First-principles data

| Formula | Space group | System | Functional | Remark | Result |
|---|---|---|---|---|---|
| pyrite-type N2Pd | - | point defect F_N, 1 in 32 | r²SCAN+D3(BJ) | doubtful: the moment doesn't fit the electron count, so bands are partly filled on this k-mesh | total spin moment m_s of the cell 1.832 μ_B; maximum spin magnetic moment on a single atom 0.808 μ_B |
| Ag2CdSSe3Si | Cm, monoclinic | - | PBEsol | - | CBM effective mass 0.09 m₀ |
| AlAs7Ga4In2 | R3m, rhombohedral | neutral point defect Al_Ga (site 1 of 4), 56-atom cell | HSEsol | - | calculated widest band gap in the vicinity of the Fermi level 0.647 eV; calculated energy of the lowest unoccupied state relative to the highest occupied state 0.647 eV |
| N3RhSr3 | P63/m, hexagonal | neutral point defect V_Rh, 28-atom cell, from the pure elements | TM | doubtful: it includes the strain energy of another functional's geometry | energy of formation 3.57 eV |
| AlGa2P3 | P3m1, trigonal | - | PBE0 | - | calculated widest band gap in the vicinity of the Fermi level 2.890 eV; calculated energy of the lowest unoccupied state relative to the highest occupied state 2.890 eV |
| Co5NiAl6 | P2/m | (100) surface, 18.0 Å film | optB88-vdW | doubtful: it includes the strain energy of another functional's geometry | surface energy σ 2.08 J m-2 |
| Ti4SiC2S | P-6m2 | - | PBEsol | - | mean atomic volume 12.4 Å^3/atom |
| HgIn4P4S | R3m, rhombohedral | point defect Sb_S, 1 in 4 | r²SCAN | - | substitutional energy 1.88 eV |
| CaPPt3 | I4mm, tetragonal | - | HSEsol+SOC | - | DOS within ~0.2 eV of E_F 0.486 states/eV per atom |
| CdHgSe5Zn3 | Imm2, orthorhombic | - | r²SCAN | - | calculated energy gap 1.00 eV |
| Co2NiAl | R3m | - | MS1 | - | DOS within ~0.4 eV of E_F 0.693 states/eV per atom; spin polarization around the Fermi energy -33.10 %; maximum spin magnetic moment on a single atom 1.837 μ_B |
| NbW2Mo5 | I4/mmm | neutral W vacancy, 32-atom cell | HSE06 | - | DOS within ~0.4 eV of E_F 0.483 states/eV per atom |
| AlIn2N4Sc | P3m1, trigonal | neutral point defect V_Al, 32-atom cell | HSE06 | doubtful: the run may have ended in a false, metastable or unconverged electronic or spin state | calculated widest band gap in the vicinity of the Fermi level 1.239 eV; calculated energy of the lowest unoccupied state relative to the highest occupied state 1.239 eV; total spin moment m_s of the cell 1 μ_B; maximum spin magnetic moment on a single atom 0.533 μ_B |
| Ga4Ir3PtSr2 | P-4m2, tetragonal | point defect Si_Ga (site 1 of 3), 1 in 16 | BLYP | - | DOS within ~0.4 eV of E_F 0.392 states/eV per atom |
| TiAu4 | C2/m | Li substituting for Au, 1 in 24 | r²SCAN | doubtful: the average over energy may be far from the value at the Fermi level itself, and can even change the other way | DOS within ~0.4 eV of E_F 0.647 states/eV per atom |
| Ir2Mg | P63/mmc, hexagonal | (10-10) surface plane, 13.4 Å film | r²SCAN | - | DOS within ~0.2 eV of E_F 0.775 states/eV per atom |